Computed values

formula; space group; case; theory; remark; calculated band gap [eV]
Ba₂MgS₂I₂; #139; (100)-oriented surface, slab thickness = 12.4 Å; r2SCAN; -; 2.36
DyCo₂Si₂; #139; (100)-oriented surface, slab thickness = 3.8 Å; PBEsol+DMFT; 4f levels left out; 0.00
AgCu9; Cmmm; (100) surface, 3.6 Å film; HSE06; -; 0.00
LaCO; C2/m; -; optB88-vdW; -; 2.96
ScAu₈Ag₂; -; (100)-oriented slab, about 14 Å thick, orientation given in the ordered crystal's axes, with lithium in place of the outermost silver; HSE06; -; 0.00
Au2Cu3In; P-62m; (10-10) surface, 17.0 Å film; HSE03; -; 0.00
ordered Hg₀.₂Zn₀.₈S₀.₂Se₀.₈; #22; -; HSE06; -; 1.69
SrPdNiZn; #160; (112̄0)-oriented surface, slab thickness = 4.3 Å; HSE06; -; 0.00
Ni₃AuZn₂; #123; -; r2SCAN; -; 0.00
Pd₇InGe₂; #139; -; HSE06; -; 0.00
ordered Hf₀.₇₅Zr₀.₂₅IrSb; #111; -; r2SCAN; -; 0.00
Ca₃MgIn; #63; -; mBEEF; -; 0.00